DFT results

Q: What does r2SCAN give for amorphous indium hafnium zinc oxide (In:Hf:Zn = 3:1:2 in atomic ratio) with interstitial hydrogen (structure 2, 145 atoms per cell, E_F = E_C, μ = ½E(H2)) (remark: a learned potential made the glass; not checked against measurements)?
A: The formation energy at the most stable site (charge +1) is -0.90 eV and the formation energy at the most stable site (charge -1, counting only the hydride at -1) is 0.80 eV.

Q: What does HISS give for interstitial H in amorphous In-Sn oxide (In:Sn = 5:1) (155-atom sample no. 2, Fermi level at the conduction band minimum, against ½H2) (remark: a learned potential made the glass; not checked against measurements; includes a lasting rearrangement of the glass)?
A: The formation energy at the most stable site (charge -1, as a hydroxyl beside two trapped electrons) is -0.26 eV.

Q: What does r2SCAN give for amorphous indium gallium tin oxide (In:Ga:Sn = 4:1:1 in atomic ratio) with interstitial hydrogen (structure 6, 155 atoms per cell, E_F = E_C, μ = ½E(H2)) (remark: a learned potential made the glass; not checked against measurements)?
A: The formation energy at the most stable site (charge +1) is -1.75 eV and the formation energy at the most stable site (charge -1, counting only the hydride at -1) is 1.21 eV.

Task: estimate the HSE06 (relaxed in HSE06) result for interstitial H in amorphous In-Ti oxide (In:Ti = 5:1) (155-atom sample no. 5, Fermi level at the conduction band minimum, against ½H2) (remark: a learned potential made the glass; not checked against measurements).
Answer: formation energy at the most stable site (charge +1) -1.00 eV, formation energy at the most stable site (charge -1, counting only the hydride at -1) 0.77 eV and formation energy at the most stable site (charge -1, as a hydroxyl beside two trapped electrons) 0.06 eV